Computed values

Compound & Space group & System & Method & Remark & Result & measured \\
\hline
(C2H6)(CH4)(HCl)2(PClF2) & P1, no. 1 & - & DFT-HSE06 & - & calculated energy band gap 6.8 eV & - \\
Na2PbNiO4 & P2/m & temperature: 300 & DFT-HSE06 & - & fraction of the scattering of heat-carrying phonons arising from four-phonon (4ph) processes in an HSE06 Boltzmann transport calculation at 300 K 7.0 %; MFP below which phonons contribute 50% of κ_lat at 300 K (HSE06, BTE) 19.0 nm & - \\
Ni2Zr3S6 & R3, no. 146 & - & r2SCAN+rVV10, without spin-orbit coupling, averaged at 300 K, over all directions & - & ⟨mh*⟩ 0.37 m0 & - \\
GdFeO3 & Pnma, no. 62 & - & r2SCAN+U & - & mass density 7.51 g cm⁻³; ΔE vs. competing phases -17 meV/atom & density = 7.531 g/cm³ (perovskite, from unit-cell volume) \\
Na2CaTa2Nb2O8 & P2/m, no. 10 & - & DFT-r2SCAN & - & mass density 7.25 g cm⁻³; ΔE vs. competing phases 42 meV/atom; cohesive energy 6.35 eV per atom & - \\
YRu3Si2 & Cccm, no. 66 & - & r2SCAN+rVV10 & the magnetic order is undecided & maximum on-site magnetic moment 0.39 Bohr magnetons; magnetic polarization J 0.10 T; magnitude of the spin polarization at the Fermi level 26 %; E(lowest non-FM order) − E(FM) 2 meV per magnetic atom & - \\
Cu2Ta3NbO11 & Cc, no. 9 & temperature: 300 & r2SCAN+U & - & c-axis lattice thermal conductivity at 300 K from the Boltzmann transport equation with r2SCAN+U 1.98 W/mK & - \\
Ni7O8 & C2/m, no. 12 & - & r2SCAN+U & - & enthalpy of formation -1.1 eV per atom & - \\
ZnIn2Mo3N6 & R3m, no. 160 & - & r2SCAN+rVV10 & - & middle principal plasma frequency normalised by the highest 1; planar-surface αs 59 %; luminous transmittance in daylight (10 nm film) 34 %; −ε1/ε2 at 633 nm 0.00; reflectance R at λ = 633 nm 35 %; ΔR between polarizations at 633 nm 17 points & - \\
TaSb2 & C2/m, no. 12 & - & r2SCAN+rVV10 & - & average volume per atom 22 Å3/atom & - \\
(OF2)(PF5) & P21 & - & the Bethe-Salpeter equation for an X-ray absorption spectrum (on r2SCAN's bands) & - & O K-edge XANES first-peak cross section (BSE) 10.18 Mb & - \\
Y2CF2 & P6_3mc, no. 186 & temperature: 300 & DFT-r2SCAN & - & lattice thermal conductivity along the most conductive direction at 300 K (BTE, r2SCAN) 6.69 W/mK; r2SCAN-BTE orientationally averaged lattice thermal conductivity at 300 K in the isotopically pure limit 5.05 W/mK; proportion of heat-carrying phonon scattering due to four-phonon interactions in an r2SCAN BTE calculation at 300 K 7.9 %; phonon mean-free-path at a normalised accumulated thermal conductivity of 0.5 at 300 K (Peierls–Boltzmann equation, r²SCAN) 10.2 nm; κ_lat along the a axis at 300 K from the phonon Boltzmann equation in r2SCAN 6.69 W/mK; κph(300 K) parallel to b from the Peierls–Boltzmann equation at the r²SCAN level 6.69 W/mK & - \\